| compound | space group | system | functional | remark | result |
|---|---|---|---|---|---|
| wurtzite GaP | P6₃mc, #186 | Re-for-Ga substitution (ReGa), x_Re = 25% | DFT (r2SCAN) | - | unit-cell parameter a 3.807 Å; unit-cell parameter c 6.345 Å; average bond length at the dopant site (4 nearest neighbors) 2.311 Å; relative change in volume per atom -1.584 % |
| demicheleite-(Cl) (BiSCl) | - | Ge-for-Bi substitution (GeBi), sublattice concentration 1/8 | r2SCAN+D3(BJ) | - | cell spin magnetic moment 0.998 μ_B; maximum site-projected spin moment 0.282 μ_B |
| Ir₅Sc₂P₂ | P4/mmm, #123 | - | OFR2 | - | DOS within ~0.4 eV of EF 0.366 states/eV per atom |
| Al₂Rh₃Fe(101) slab | P4/mmm, #123 | 11.2 Å thick film | hybrid DFT (HSE06) | doubtful: it includes the strain energy of another functional's geometry | specific surface energy 2.4 J m-2 |
| RhTi₂C | R-3m, #166 | N-for-C substitution (NC), sublattice concentration 1/7 | DFT (r2SCAN) | - | DOS within ~0.4 eV of EF 0.613 states/eV per atom |
| AuFeSb₄(110) slab | P2/m, #10 | 6.3 Å thick film | MS-PBEl | - | DOS within ~0.2 eV of EF 0.405 states/eV per atom |
| Gd2CCl | R-3m | (11-20) surface, 5.5 Å film | DFT (r2SCAN) | - | DOS within ~0.2 eV of EF 0.229 states/eV per atom; spin polarisation near the Fermi level 99.99 %; maximum site-projected spin moment 7.127 μ_B |
| Bi₂Ti(101) slab | I4/mcm, #140 | 6.7 Å thick film | DFT (r2SCAN) | - | DOS within ~0.2 eV of EF 0.680 states/eV per atom |
| CoGdSi₃(100) slab | I4mm, #107 | 8.1 Å thick film | DFT (r2SCAN) | - | WF 4.1 eV |
| VMnTlCl₆ | P312, #149 | - | DFT (PBEsol) | - | mean atomic volume 27 Å3/atom |
| ordered Cd₀.₂₅Hg₀.₇₅S₀.₂₅Te₀.₇₅ | Amm2, #38 | Ag-for-Cd substitution (AgCd), sublattice concentration 1/4 | r2SCAN+rVV10 | - | substitution energy 1.2 eV |
| Heusler Co₂MnSi | - | Rh-for-Mn substitution (RhMn), sublattice concentration 1/8 | hybrid DFT (HSE06) | - | DOS within ~0.4 eV of EF 0.192 states/eV per atom; spin polarisation near the Fermi level 56.22 %; cell spin magnetic moment 42 μ_B; maximum site-projected spin moment 3.525 μ_B |